CaP2 (calcium phosphide) (P21/c); r2SCAN+SOC (remark: The undoped crystal's own electrons and holes change the coefficient by 10 μV/K or more up to 10¹⁸ per cm³ at 900 K, and the second set's often at heavier doping and lower temperature too. Those values hang on the gap, and on giving electrons and holes the same relaxation time. r2SCAN usually makes a gap too narrow. HSE06 gives these bands a gap of 1.52 eV); undoped Seebeck coefficient with scattering by density of states (600 K): 537 μV/K; undoped Seebeck coefficient with scattering by density of states (900 K): 364 μV/K
Na3AgO2 (Ibam), Ca on Na's site, site 4a at 0 0 0.25, in the growth that favours it most; r2SCAN with HSE06 band edges (remark: further charges may be stable); formation energy with Fermi level at valence band top (charge +1): 0.20 eV